| formula | symmetry | case | theory | result |
|---|---|---|---|---|
| Ti3ZrO8 | P-4m2 | without spin polarization | r²SCAN | density 4.14 g/cm³; cohesive energy 6.94 eV/atom |
| WNb2La2BaO12 | C2/c | - | r²SCAN | density 6.06 g/cm³; energy above competing phases 40 meV/atom; cohesive energy 6.80 eV/atom |